Co<sub>3</sub>B [Pnma, orthorhombic], (001) facet, 4.3 Å slab / DFT (PBEsol) / near-Fermi-level density of states (DOS, window half-width ≈ 0.2 eV): 1.115 states/eV per atom / spin polarisation in the vicinity of the Fermi level: -58.14 % / largest single-site spin moment (m<sub>max</sub>): 1.530 μ_B
HfTaC<sub>2</sub> [P4/mmm, tetragonal], (110) facet, 9.0 Å slab / DFT (LDA) (remark: doubtful: it includes the strain energy of another functional's geometry) / surface formation energy: 1.93 J/m2
Ti<sub>3</sub>Cr<sub>2</sub>N<sub>5</sub> [C2/m, monoclinic] / DFT (PBEsol) / average distance between Cr and its 6 nearest neighbours: 2.068 Å
PtPd3Ni2Si3 [Amm2], (010) surface, 10.6 Å film / DFT (PBEsol) / near-Fermi-level density of states (DOS, window half-width ≈ 0.2 eV): 0.317 states/eV per atom
PbFCl-type ZrOS, (100) facet, 3.6 Å slab / DFT (PBE) / surface formation energy: 0.29 J/m2
LaAlRu [Imma, orthorhombic], neutral Al-on-Ru antisite defect, 24-atom supercell, +2.25% in-plane biaxial strain, (001)-oriented in the ordered crystal's frame, pure-element reservoirs / PET-MAD-S 1.6 (machine-learned potential) / formation energy: 0.42 eV
Mo<sub>3</sub>ReTe<sub>8</sub> [Pmm2, orthorhombic], neutral vacancy on the Te sublattice (site 4 of 4), 24-atom host supercell / rVV10 / near-Fermi-level density of states (DOS, window half-width ≈ 0.4 eV): 0.414 states/eV per atom
Sr3CaSi8 [R32], neutral Si interstitial, 24-atom cell, from the pure elements / DFT (PBE) / formation energy: 2.23 eV
GaAlNP [R3m, rhombohedral], Mg substituting for Ga, x_Mg = 14.3% / DFT (PBEsol) (remark: doubtful: the moment doesn't fit the electron count, so bands are partly filled on this k-mesh) / total magnetization of the cell: 0.627 μ_B / largest single-site spin moment (m<sub>max</sub>): 0.054 μ_B
NiPtO<sub>4</sub> [P2/m, monoclinic], isolated sheet, 1 layer thick / DFT (PBE) / valence band maximum below the vacuum level: 7.38 eV
PtSeTe, neutral Se-on-Pt antisite defect (site 3 of 3) in a sheet, 36-atom host supercell / DFT (PBE) (remark: doubtful) / workfunction: 5.01 eV
NaC [I4<sub>1</sub>/acd, tetragonal], (110) facet, 7.1 Å slab / PBE0@PBE / valence band maximum below the vacuum level: 6.26 eV
Sc2O3 [P-3m1], (0001) surface, 22.2 Å film / DFT (LDA) / E<sub>vac</sub> − E<sub>CBM</sub>: 3.77 eV
TiNbB2 [Amm2] / DFT (r2SCAN) / length of lattice vector a: 3.094 Å / cell length b: 3.288 Å / length of lattice vector c: 8.646 Å
diamond cubic Sn, (001) facet, H-terminated 6.6 Å slab / PET-OMAD-S (machine-learned potential) / excess energy per unit surface area vs. the bulk and free H<sub>2</sub> molecules: 0.639 J/m2
ordered Mg<sub>0.5</sub>Zn<sub>0.5</sub>O [P3m1, trigonal], (11-20) facet, 8.2 Å slab / WC (remark: doubtful: it includes the strain energy of another functional's geometry) / surface formation energy: 1.37 J/m2
PtSSe [P3m1, trigonal], N substituting for S (site 4 of 4), x_N = 8.33% / r2SCAN+rVV10 / near-Fermi-level density of states (DOS, window half-width ≈ 0.4 eV): 0.132 states/eV per atom
B2 MnPd [Pm-3m, cubic], Cu substituting for Pd, sublattice concentration 1/16 / DFT (PBEsol) / near-Fermi-level density of states (DOS, window half-width ≈ 0.4 eV): 0.613 states/eV per atom / total magnetization of the cell: 0.000 μ_B / largest single-site spin moment (m<sub>max</sub>): 3.746 μ_B
ordered W<sub>0.25</sub>Mo<sub>0.75</sub>Te<sub>2</sub> [Imm2, orthorhombic], neutral W-on-Mo antisite defect (site 2 of 2), 24-atom supercell, referenced to the pure elements / optB88-vdW (remark: doubtful: it includes the strain energy of another functional's geometry) / formation energy: 0.69 eV
Cd3HgZnTe5 [Cm] / DFT (PBEsol) / length of lattice vector a: 15.00 Å / cell length b: 4.528 Å / length of lattice vector c: 11.10 Å
Mg<sub>2</sub>ZnO<sub>3</sub> [Immm, orthorhombic], N substituting for O (site 1 of 2), sublattice concentration 1/15 / DFT (PBEsol) / length of lattice vector a: 2.994 Å / cell length b: 4.248 Å / length of lattice vector c: 8.979 Å / ⟨d⟩ from the doped site to its 6 NNs: 2.113 Å / relative variation of the volume per atom: 0.486 %
Ta3Nb2C5 [Immm] / PET-OMat-S (machine-learned potential) (remark: without LO-TO splitting) / ω<sub>max</sub>(Γ): 608 cm⁻¹
LuYO3 [P3m1], (11-20) surface, 3.6 Å film / DFT (PBE) / E<sub>vac</sub> − E<sub>CBM</sub>: 1.98 eV
TaWTe<sub>4</sub> [P-6m2, hexagonal], neutral Ta-on-W antisite defect, 24-atom supercell, referenced to the pure elements / SCAN (remark: doubtful: it includes the strain energy of another functional's geometry) / formation energy: -0.87 eV